Simulation summary

r2SCAN+rVV10 predicts that a gain peak (mostly the O-H stretch of weakly hydrogen-bonded OH bonded to Si; the higher in wavenumber of 2 such) in the infrared difference spectrum (after less before, reacting groups only, field normal to the surface, 20 cm-1 line width) of the step O-SiMe3* + [AlMe2(OiPr)]2 → O-Al2Me3(OiPr)2* + SiMe4 (earlier: SiMe3(NMe2) binds at O-H and loses NMe2 as HNMe2) on OH-terminated α-cristobalite SiO2(101) with 4.9 single Si-OH groups per nm² (1.6 nm² per periodic cell) (remark: such values missed their lab check in r2SCAN+rVV10; the product may have lower forms) has a harmonic wavenumber of 3747 1/cm.